AlIr [#221], fluorine replacing iridium (FIr) by DFT-r2SCAN → relaxation volume V_rel calculated with a supercell of 216 lattice sites -1.7 Å³, distance from the point-defect atom to the closest aluminum atom 2.00 Å, Δr(F), displacement of the defect atom from the site centre 0.52 Å, Bader charge of the F defect atom -1.01 e
alpha-aluminium oxide, copper replacing aluminum (CuAl), charge -1, spin 1/2, about C1 symmetry, nucleus: Cu with 6 O at 1.92 to 2.16 Å, part of the defect and with the most spin by r2SCAN on HSE06 geometries → spin-up minus spin-down electron count in the atom's Voronoi cell 0.712 electrons
adsorbed Si atom on Si-terminated LaSi2(101) (ThSi2 structure), ideal cut by RPBE + transition-state theory with r2SCAN vibrations (remark: the same calculation in r2SCAN missed its lab check on pure metals' adatoms; its lowest form is Si vacancy plus 2 × Si adatom; a lower path may exist; another, rearranged cut of this plane is lower; this ideal face wouldn't be stable in equilibrium) → log10 D_defect (cm²/s) at 300 °C, ⊥ [010] -14.9
a-InGaZnO4, O atom (bonded to 2 In and 1 Zn; 3.03 Å from the defect) at an O vacancy holding one H (charge +1; as H on metal; the missing O was bonded to 1 In, 1 Ga and 1 Zn; nearest metals In at 1.9 Å, Ga at 2.3 Å, Zn at 2.4 Å, In at 2.8 Å and In at 3.4 Å) by DFT-r2SCAN (remark: such values missed their lab check; a learned potential made the glass) → ¹⁷O C_Q 5.19 MHz, EFG asymmetry parameter η 0.52
gas-phase reaction Ti(NMe2)4 + HF → TiF(NMe2)3 + HNMe2 by transition-state theory on r2SCAN-D4//PBE0-D3(BJ) (remark: not checked against measurements; the reactants first form a complex; the barrier from the reactants' complex may be much higher; at the collision or kT/h limit) → log10 k_eff (s⁻¹) per molecule at 100 Pa co-reactant pressure and 200 °C 6.9, log10 k_eff (s⁻¹) per molecule at 100 Pa co-reactant pressure and 300 °C 6.9
wurtzite AlN with Ca on 8.33% of the cation sites and Sn on 8.33% of the cation sites, stress-free, one quasi-random Al40Ca4Sn4N48 cell by DFT-HSE06 (remark: not checked against measurements) → lattice parameter a 3.191 Å, unit-cell dimension along the c axis 5.086 Å
the gas-phase dissociative ionization e⁻ + MnH(CO)4 → MnH(CO)3⁺ + CO + 2 e⁻ by ωB97M-V//ωB97X-D3(BJ) (remark: not checked against measurements; far from the other functionals; a ground state's spin is unsure) → reaction threshold energy from thermochemistry at 0 K 8.06 eV
amorphous GaZnO_x (Ga/Zn = 1/2), O atom (bonded to 2 Ga and 1 Zn; to 2 Ga and 2 Zn without the defect; 3.30 Å from the defect) at an O vacancy (charge 0; the missing O was bonded to 1 Ga and 2 Zn; nearest metals Ga at 1.5 Å, Zn at 1.6 Å, Zn at 2.0 Å, Ga at 3.1 Å and Zn at 3.6 Å) by DFT-r2SCAN (remark: not checked against measurements; a learned potential made the glass; with the core hole its sign may differ) → initial-state O 1s core-level shift (CLS) from the mean O binding energy in the defect-free film -0.09 eV, ΔEB(O 1s, initial state) with respect to the same site in the defect-free cell -0.10 eV